A selenium-on-phosphorus substitution (Se(P)) in In3NPAs (P3m1, no. 156) (1-in-4 replacement) was studied in PET-MAD-S 1.6 (machine-learned potential), where its ΔE_sub equals -0.5 eV.
Within MACE-MPA-0 (machine-learned potential), an iodine-on-selenium substitution (I(Se)) (next to 2 Ta and 1 Zr) in a sheet of HfZrTaSe6 (1-in-18 replacement) is found to have a ΔE_sub of 0.2 eV.
Within SevenNet-l3i5 (machine-learned potential), Zn substituting for Pt in PtAu4 (R-3m) (1 in 7) is found to have a ΔE_sub of -0.7 eV.
Within PET-OMat-S (machine-learned potential), an antimony-on-magnesium substitution (Sb(Mg)) (site 2 of 2) in ordered Mg2Ge0.5Si0.5O4 (P3m1, no. 156) (1-in-8 replacement) is found to have a ΔE_sub of 5.2 eV.
A bromine-on-sulfur substitution (Br(S)) (site 3 of 3) in ordered MoS0.75Te1.25 (Pm, no. 6) (1-in-6 replacement) was studied in PET-MAD-S 1.6 (machine-learned potential) (remark: doubtful: it includes the strain energy of another functional's geometry), where its ΔE_sub equals 1.1 eV.
An iron-on-copper substitution (Fe(Cu)) in CuCr2Se4 (I41/amd, no. 141) (1-in-4 replacement) was studied in DFT-PBEsol, where its ΔE_sub equals 0.8 eV.
Within DFT-PBEsol, Si substituting for Ga (site 2 of 3) in Ga3AsP2 (P21) (1 in 12) (remark: doubtful) is found to have a ΔE_sub of 1.1 eV.
A bismuth-on-germanium substitution (Bi(Ge)) (site 1 of 4) in ordered Sn0.125Si0.375Ge0.5 (P1, no. 1) (1-in-16 replacement) was studied in DFT (LDA) (remark: doubtful: it includes the strain energy of another functional's geometry), where its ΔE_sub equals 1.3 eV.
A nitrogen-on-oxygen substitution (N(O)) (3-fold site) in γ-HMnO2 (P21/c, no. 14) (1-in-16 replacement) was studied in r2SCAN+rVV10 (remark: doubtful: it includes the strain energy of another functional's geometry), where its ΔE_sub equals 3.2 eV.
An indium-on-molybdenum substitution (In(Mo)) (site 2 of 2) in W2MoN3 (P3m1, no. 156) (1-in-8 replacement) was studied in DFT-r2SCAN, where its ΔE_sub equals 2.3 eV.
Within DFT (LDA), a gallium-on-lead substitution (Ga(Pb)) in Sn2PbSi (P21/m, no. 11) (1-in-8 replacement) (remark: doubtful: it includes the strain energy of another functional's geometry) is found to have a ΔE_sub of -0.4 eV.
Within DFT-PBEsol, a lead-on-aluminum substitution (Pb(Al)) (site 3 of 3) in ordered Ga0.25Al0.75As (R3m, no. 160) (1-in-12 replacement) (remark: doubtful: it includes the strain energy of another functional's geometry) is found to have a ΔE_sub of 2.0 eV.
Within DFT-r2SCAN, an antimony-on-tin substitution (Sb(Sn)) (site 2 of 2) in SnGe2 (P3m1, no. 156) (1-in-8 replacement) (remark: doubtful: it includes the strain energy of another functional's geometry) is found to have a ΔE_sub of 0.6 eV.
Within vdW-DF-cx, an arsenic-on-selenium substitution (As(Se)) (next to 3 Sb) in GeSb2Se4 (R3m, no. 160) (1-in-16 replacement) (remark: doubtful: it includes the strain energy of another functional's geometry) is found to have a ΔE_sub of 0.4 eV.
A tungsten-on-niobium substitution (W(Nb)) (next to 3 C and 3 N) in Nb3CN2 (P-6m2, no. 187) (1-in-12 replacement) was studied in SevenNet-0 (machine-learned potential), where its ΔE_sub equals 1.2 eV.
Within MACE-MPA-0 (machine-learned potential), a sulfur-on-nitrogen substitution (S(N)) (site 4 of 4) in ordered Ge1.5Si1.5N4 (Imm2, no. 44) (1-in-16 replacement) is found to have a ΔE_sub of 3.6 eV.
A gallium-on-carbon substitution (Ga(C)) (site 1 of 3) in C3GeSi6 (Cm, no. 8) (1-in-9 replacement) was studied in DFT-PBE (remark: doubtful: it includes the strain energy of another functional's geometry), where its ΔE_sub equals 0.5 eV.
A fluorine-on-oxygen substitution (F(O)) (5-fold site) in CaIrO3 (Cmcm, no. 63) (1-in-18 replacement) was studied in SevenNet-l3i5 (machine-learned potential), where its ΔE_sub equals -0.9 eV.
Within DFT-PBEsol, a gallium-on-cadmium substitution (Ga(Cd)) in CdS (I4/mmm, no. 139) (+3% biaxial strain in the (001) plane, 1/16 doping) is found to have a ΔE_sub of 0.0 eV.
Within DFT-PBEsol, an antimony-on-zinc substitution (Sb(Zn)) in ZnCo2S4 (I41/amd, no. 141) (1-in-4 replacement) is found to have a ΔE_sub of 2.4 eV.
Within PET-MAD-S 1.6 (machine-learned potential), a phosphorus-on-germanium substitution (P(Ge)) (next to 4 Si) in ordered Sn0.1Si0.4Ge0.5 (Cm, no. 8) (1-in-15 replacement) is found to have a ΔE_sub of 0.3 eV.
Within DFT (LDA), P substituting for Se in NbWSe2Te2 (P-6m2) (1 in 8) (remark: doubtful: it includes the strain energy of another functional's geometry) is found to have a ΔE_sub of 0.8 eV.
Within SevenNet-0 (machine-learned potential), a fluorine-on-oxygen substitution (F(O)) (site 2 of 3) in ordered PbZr0.5Ti0.5O3 (I4mm, no. 107) (1-in-18 replacement) is found to have a ΔE_sub of -0.7 eV.
Within DFT-PBE, substitutional manganese (Mn(Tc)) in face-centered cubic Tc (1-in-27 replacement) is found to have a ΔE_sub of 0.2 eV.